Calculated properties

crystal & symmetry & case & theory & remark & result \\
\hline
PdSnSb2 & Cmmm & - & HISS & - & lowest zone-center optical phonon frequency (negative if imaginary) 37.82 cm⁻¹ \\
monoclinic SrTaP2O8 & C2/m, #12 & +2% biaxial strain in the (001) plane, other dimensions held & GGA-PBEsol & - & lowest zone-center optical phonon frequency (negative if imaginary) 40.19 cm⁻¹ \\
PbGe2Cl6 & C2/m & - & r2SCAN meta-GGA & - & volume 34.7 Å^3/atom \\
CdSnN2 & R-3m & - & HSE06 hybrid DFT & doubtful: it includes the strain energy of another functional's geometry & formation energy per atom 0.40 eV/atom \\
tetragonal PbS2 & I4/mcm, #140 & - & r2SCAN meta-GGA & - & formation energy per atom -0.43 eV/atom \\
orthorhombic Cu2CdHfSe2Te2 & Fmm2, #42 & - & HSE06 hybrid DFT & - & calculated E_g (direct) 1.701 eV \\
tetragonal Rb2ZrClI5 & I4mm, #107 & - & r2SCAN+rVV10+SOC & - & m_h* (harmonic average over directions) 0.610 m_0 \\
Y6C3SeS2 & C2/m & - & HSE06 hybrid DFT & - & volume 19.3 Å^3/atom \\